1. ST12 germanium, point defect Zn_Ge (site 1 of 2), on 1 of 48 sublattice sites: r2SCAN energy of substitution 1.35 eV
2. Mg3GaAlN4 (space group Cc), neutral Al-on-Mg antisite (site 3 of 3), 36-atom cell: HSE06 calculated largest Eg near the Fermi energy 2.947 eV, calculated occupied-unoccupied gap 0.000 eV
3. Hf₄C₃ (space group R-3m): r2SCAN lattice parameter a 3.290 angstrom, lattice constant c 31.86 angstrom, mass per unit volume 12.51 g/cm^3, average nearest-neighbour interatomic distance 2.263 angstrom, shortest interatomic distance d_min 2.236 angstrom
4. VSn₂O₆ (space group C2/m): HISS longitudinal acoustic velocity (polycrystalline average) 6.651 km s⁻¹, transverse acoustic velocity vT in polycrystalline form 3.501 km s⁻¹, Debye temperature derived from elastic moduli 516.1 K
5. cuprous chromite (space group Cmcm), point defect Cd_Cu, on 1 of 8 sublattice sites: MS1 (remark: doubtful: the moment doesn't fit the electron count, so bands are partly filled on this k-mesh) M_tot per cell 0.875 μ_B, largest local magnetic moment (spin contribution) 2.777 μ_B
6. Ca₂ZnCu₁₁Ge₄ (space group I4/mmm): r2SCAN mean atomic volume 14.8 A^3/atom
7. SrCaCo₄N₄ (space group I422): PBEsol mean atomic volume 14.2 A^3/atom
8. Na2InRhO4 (space group P2/m), Mg substituting for Na (site 1 of 2), 1 in 8: PBEsol+DMFT max. long-lived d moment (PM state) 0.899 μ_B, largest instantaneous d-shell magnetic moment 1.187 μ_B
9. IrCuAl2 (space group Fm-3m), Pb substituting for Al, 1 in 16: PET-OMat-S (machine-learned potential) energy of substitution 3.35 eV
10. fluorite-type CoSi2 (space group Fm-3m): r²SCAN+rVV10 density of electronic states g(E) within roughly 0.4 eV on either side of the Fermi level 0.337 states/eV per atom
11. Rh₂Ga₂Ge (space group P-3m1), point defect Al_Ga, on 1 of 12 sublattice sites: PET-MAD-S 1.6 (machine-learned potential) energy of substitution -0.57 eV
12. FeCo₂Ni₂(11-20) slab (space group R3m), film 3.7 angstroms in thickness: r2SCAN density of electronic states g(E) within roughly 0.2 eV on either side of the Fermi level 0.905 states/eV per atom, largest local magnetic moment (spin contribution) 3.171 μ_B